- Cd1 Ge2 Ho2 (space group P4/mbm): r²SCAN (remark: metallic, and in good metals electrons carry most of the heat) electronic thermal conductivity by Wiedemann Franz at 300 K 19 W/(m K), bulk over shear modulus 1.54, longitudinal sound speed 4.18 km/s, transverse sound speed 2.46 km/s, mean sound speed 2.73 km/s, Debye temperature 291 K, minimum lattice thermal conductivity 0.65 W/(m K)
- Rb2Cd5As4 (space group Cmcm): r2SCAN+rVV10 electrons per atom (filled shells, As 4p) 4.6, band centre from the valence band top (filled shells, As 4p) -2.20 eV
- Fr3 P2 (space group C2/c): r2SCAN+rVV10 sizes of spin moments (with spin-orbit coupling, P) 0.15 μB, net spin moment (with spin-orbit coupling) 0.99 μB per formula unit
- Eu1 La1 Te4 (space group P4mm): r2SCAN+rVV10 formation energy -1.50 eV/atom
- F1 O2 Pb1 Sc1 (space group P4mm): r²SCAN field gradient Vzz (Pb) -12.4 ×10²¹ V/m², field gradient's asymmetry (Pb) 0.00, field gradient Vzz (Sc) 5.88 ×10²¹ V/m², field gradient's asymmetry (Sc) 0.00, quadrupole coupling size (Sc) 31.3 MHz, highest NQR line (Sc) 6.70 MHz
- Ce1 Li2 Na1 Sb2 (space group P-3m1): r2SCAN shifted to the HSE06 gap refractive index at long wavelengths 3.41, electronic permittivity 11.6, refractive index at 589 nm 4.05, birefringence at long wavelengths 0.026, birefringence at 589 nm 1.156, onset of direct absorption at 1 per μm 1.30 eV
- P1 Sb2 Y3 (space group P-3m1): HSE06 computed band gap 0.00 eV
- Heusler Pd2TiIn: r²SCAN bulk modulus 158 GPa
- Br5 Cs2 Li1 Sr1 (space group Cmc2_1): r2SCAN+rVV10 volume 36.9 Å³/atom
- Ag2 Dy1 Se4 Tm1 (space group Cmm2): r²SCAN electron mass (along a) 0.40 m_e, electron mass (along c) 0.47 m_e, electron mass (along b) 0.59 m_e
- La3 Ni3 Si7 (space group Amm2): r²SCAN reflectance (450 nm) 50 %, reflectance (550 nm) 53 %, reflectance (633 nm) 55 %, reflectance (650 nm) 56 %
- C8 K1 O8 Y1 (space group P4/mcc): r²SCAN formation energy -1.18 eV/atom